Computed values

With PBE+U, we obtain for SnZnNiO<sub>4</sub> in No. 74 a cell parameter a of 6.066 Å, a unit-cell parameter b of 6.303 Å and a c-axis length of 8.663 Å.
Calculations on MoW<sub>2</sub>NbS<sub>8</sub> in No. 44 (-3% uniaxial strain parallel to [001]) with PBE+D3(BJ) yield a cell parameter a of 3.216 Å, a unit-cell parameter b of 23.98 Å, a c-axis length of 5.363 Å, a crystal density of 6.528 g/cc, an average nearest-neighbour interatomic distance of 2.395 Å and a smallest first-neighbour distance of tungsten of 2.390 Å.